HZO in Pc, W-for-Hf substitution next to a C-for-O substitution, ordered alloy, lowest-energy configuration for each charge state by HSE06 (remark: it may have changed its form; not checked against measurements) -> strain-induced shift in formation energy under +2% in-plane biaxial strain on (001), charge state q = 0 -108 meV